According to GGA-PBEsol, N randomly substituted for Ni in trigonal Al₃Ni₂ in P3̄m1 (6.0 per 100 lattice sites, or 15% of the Ni sites) (remark: many defects may have changed form on relaxing) has an rms displacement u_rms of atoms from their lattice sites of 0.33 Å and a max. principal strain vs. ideal crystal of equal volume, any cell, ±2 % points of 2.5 %. At the GGA-PBEsol level, Pd randomly substituted for Cu in cubic Cu in Fm3̄m (5.8 per 100 lattice sites) shows an rms displacement u_rms of atoms from their lattice sites of 0.04 Å and a max. principal strain vs. ideal crystal of equal volume, any cell, ±2 % points of 0.3 %.